Calculated properties

At the r2SCAN+SOC level, a neutral Ge vacancy (next to 2 Ge and 2 Si) in Sn5Ge4Si3 (Cm) (36-atom cell, from the pure elements) (remark: doubtful: it includes the strain energy of another functional's geometry) shows a ΔEf of 0.34 eV.